orthorhombic TiVSi4 (#22) / DFT (LDA) (remark: doubtful: it includes the strain energy of another functional's geometry) / formation energy per atom: -0.59 eV atom⁻¹
HfZr5N6 (C2/m) / DFT-PBEsol / cell parameter a: 16.70 angstrom / unit-cell parameter b: 3.212 angstrom / c: 5.564 angstrom / angle β between the conventional lattice vectors a and c: 109.4 °
argutite (GeO2) / HSE06@PBE / computed largest energy gap near the Fermi level: 2.987 eV / computed HOMO-LUMO gap: 2.987 eV; vs experiment: band gap 4.68 eV (rutile)
orthorhombic ZrTi4N5 (#71), (001) slab, 15.3 Å film / DFT (r2SCAN) / work function Φ: 2.92 eV
monoclinic NbW3Se2S2Te4 (#6) / optB88-vdW (remark: doubtful) / D(E) averaged from about 0.4 eV below to about 0.4 eV above EF: 0.305 states/eV per atom
trigonal TaSi3C4 (#156), neutral point defect C(i), 32-atom cell, from the pure elements / TPSS (remark: doubtful: it includes the strain energy of another functional's geometry) / E_f: 1.69 eV
Sc2AlN3 (C2/m), (100) surface, 9.2 Å film / DFT (r2SCAN) / E_vac − E_CBM: 3.03 eV
tetragonal BaCuRuAs2 (#119), neutral point defect Ru(Cu), 25-atom cell, from the pure elements / DFT-PBE / E_f: -0.90 eV